Simulation summary

Q: What does HSE06 on r²SCAN geometries give for an H atom (neighbours Zn at 1.74 Å (which has 3 O), In at 1.83 Å (4 O); nearest O at 2.73 and 2.77 Å) at an O vacancy holding one H (charge +1; as H on metal; the missing O was bonded to 3 In and 1 Zn; nearest metals Zn at 1.9 Å, In at 2.0 Å, In at 2.4 Å, In at 2.4 Å and Ga at 3.5 Å) in InGaZnO4 in the amorphous state (remark: such values missed their lab check, which had only other elements; a learned potential made the glass)?
A: The quadrupole coupling C_Q of ²H is 0.052 MHz and the field-gradient asymmetry η is 0.60.